crystal  space group  case  method  remark  result
Y2Rh4AlGe3  P-4m2  -  DFT (LDA)  -  density of states within about 0.4 eV of the Fermi energy 0.571 states/eV per atom
tetragonal Ba<sub>2</sub>AgZn<sub>3</sub>Sn<sub>4</sub>  P-4m2, tetragonal  Sn<sub>i</sub><sup>0</sup>, 30-atom host supercell  r²SCAN+SOC  -  density of states within about 0.4 eV of the Fermi energy 0.263 states/eV per atom
orthorhombic Zr<sub>2</sub>NiSi<sub>3</sub>  Fmmm, orthorhombic  V<sub>Zr</sub><sup>0</sup> (next to 2 Ni and 10 Si), 24-atom host supercell  DFT-r2SCAN  -  density of states within about 0.4 eV of the Fermi energy 0.353 states/eV per atom
AlB2-type ScB2  P6/mmm  -  mBEEF  -  density of states within about 0.4 eV of the Fermi energy 0.264 states/eV per atom
tetragonal Ti<sub>5</sub>Ge<sub>2</sub>Sb  I4/mcm, tetragonal  Ti<sub>i</sub><sup>0</sup>, 32-atom host supercell  DFT-PBEsol  doubtful: it relaxed to a cell whose proportions differ from the given one's by over 8%  density of states within about 0.4 eV of the Fermi energy 0.902 states/eV per atom
tetragonal Rb<sub>2</sub>VCl<sub>5</sub>Br  I4mm, tetragonal  In<sub>V</sub>, 1/4 substitution  DFT-r2SCAN  doubtful: the run may have ended in a false, metastable or unconverged electronic or spin state  density of states within about 0.4 eV of the Fermi energy 0.241 states/eV per atom; spin polarisation in the vicinity of the Fermi level 77.04 %; largest single-site spin moment (m<sub>max</sub>) 0.815 μB
hexagonal Sc<sub>5</sub>Si<sub>3</sub>  P6<sub>3</sub>/mcm, hexagonal  -  HSE03  -  density of states within about 0.4 eV of the Fermi energy 0.501 states/eV per atom
trigonal Ba<sub>3</sub>YFe<sub>2</sub>O<sub>9</sub>  P-3m1, trigonal  V<sub>Ba</sub><sup>0</sup> (site 1 of 2), 30-atom host supercell  DFT-PBEsol  -  density of states within about 0.4 eV of the Fermi energy 0.259 states/eV per atom; spin polarisation in the vicinity of the Fermi level -66.38 %; total spin magnetic moment of the cell 12 μB; largest single-site spin moment (m<sub>max</sub>) 2.102 μB
phi-AgIn2  I4/mcm  -  MS1  doubtful  density of states within about 0.4 eV of the Fermi energy 0.350 states/eV per atom
LaYAsSb  R3m  neutral Sb vacancy, 28-atom cell  DFT-HSE06  -  density of states within about 0.4 eV of the Fermi energy 0.254 states/eV per atom
rhombohedral AgInSe<sub>2</sub>  R-3m, rhombohedral  Zn<sub>Ag</sub>, 1/7 substitution  DFT-PBEsol  -  density of states within about 0.4 eV of the Fermi energy 0.296 states/eV per atom
cubic Fe<sub>4</sub>PtPd  F-43m, cubic  Au<sub>Fe</sub>, 1/16 substitution  DFT-HSE06  -  density of states within about 0.4 eV of the Fermi energy 0.383 states/eV per atom; spin polarisation in the vicinity of the Fermi level -40.43 %; total spin magnetic moment of the cell 47.38 μB; largest single-site spin moment (m<sub>max</sub>) 3.249 μB
tetragonal Nb<sub>2</sub>PtNi  P4/mmm, tetragonal  -  DFT-HSE06  -  density of states within about 0.4 eV of the Fermi energy 0.532 states/eV per atom
cubic SrNiO<sub>3</sub>  -  Co<sub>Ni</sub>, 1/8 substitution  DFT-PBEsol  doubtful  density of states within about 0.4 eV of the Fermi energy 1.033 states/eV per atom; spin polarisation in the vicinity of the Fermi level -37.55 %; total spin magnetic moment of the cell 7.944 μB; largest single-site spin moment (m<sub>max</sub>) 1.836 μB
tetragonal BaAuIn<sub>2</sub>Ge  I4mm, tetragonal  Mg<sub>In</sub>, 1/10 substitution  DFT-HSE06  -  density of states within about 0.4 eV of the Fermi energy 0.286 states/eV per atom
monoclinic Zr<sub>3</sub>TaWC<sub>5</sub>  Cm, monoclinic  -  DFT-PBEsol  -  density of states within about 0.4 eV of the Fermi energy 0.272 states/eV per atom
ScIrNiIn  F-43m  -  DFT-r2SCAN  -  density of states within about 0.4 eV of the Fermi energy 0.571 states/eV per atom
tetragonal Nb<sub>8</sub>Pd  I4/mmm, tetragonal  -  DFT-r2SCAN  -  density of states within about 0.4 eV of the Fermi energy 0.889 states/eV per atom
hexagonal ZrNbAlC  P6<sub>3</sub>mc, hexagonal  Ta<sub>Nb</sub>, 1/8 substitution  DFT-PBEsol  -  density of states within about 0.4 eV of the Fermi energy 0.351 states/eV per atom
tetragonal TaV<sub>2</sub>W<sub>2</sub>Si<sub>10</sub>  I4/mmm, tetragonal  Ge<sub>Si</sub> (next to 5 Si, 4 V and 1 W), 5% Ge doping  DFT-r2SCAN  -  density of states within about 0.4 eV of the Fermi energy 0.269 states/eV per atom
A15 Nb<sub>3</sub>Ge  -  Ir<sub>Ge</sub>, 12.5% Ir doping  LAK  -  density of states within about 0.4 eV of the Fermi energy 0.872 states/eV per atom
Tl3CdBi  P21/m  -  DFT-PBEsol  -  density of states within about 0.4 eV of the Fermi energy 0.443 states/eV per atom
Y5Te  P4/mmm  -  r²SCAN+D3(BJ)-ATM  -  density of states within about 0.4 eV of the Fermi energy 1.282 states/eV per atom
orthorhombic CuSeO<sub>4</sub>  Pnma, orthorhombic  N<sub>O</sub> (1-fold site), 1/32 substitution  DFT-r2SCAN  -  density of states within about 0.4 eV of the Fermi energy 0.109 states/eV per atom; spin polarisation in the vicinity of the Fermi level -90.97 %; total spin magnetic moment of the cell 9 μB; largest single-site spin moment (m<sub>max</sub>) 0.836 μB